{"compound": "zinc-blende CdS", "space_group": "F-43m", "system": "Au on Cd's site", "method": "r²SCAN", "remark": "this charge state isn't settled", "distance from the Au atom to its nearest neighbour, S (charge +2) [Å]": 2.31, "displacement of the Au atom from the lattice site (charge +2) [Å]": 1.12, "distance from the Au atom to its nearest neighbour, S (charge 0) [Å]": 2.36, "displacement of the Au atom from the lattice site (charge 0) [Å]": 0.65, "distance from the Au atom to its nearest neighbour, S (charge -1) [Å]": 2.32, "displacement of the Au atom from the lattice site (charge -1) [Å]": 1.02}
{"compound": "Ge4SeS3", "space_group": "P-1", "system": "Au on Ge's site, an ordered alloy, on the 2i site with 2 S + 1 Se neighbours at a mean 2.48 Å", "method": "r²SCAN+rVV10", "distance from the Au atom to its nearest neighbour, S (charge +1) [Å]": 2.36, "displacement of the Au atom from the lattice site (charge +1) [Å]": 0.88, "distance from the Au atom to its nearest neighbour, S (charge 0) [Å]": 2.33, "displacement of the Au atom from the lattice site (charge 0) [Å]": 0.88, "distance from the Au atom to its nearest neighbour, S (charge -1) [Å]": 2.30, "displacement of the Au atom from the lattice site (charge -1) [Å]": 1.09}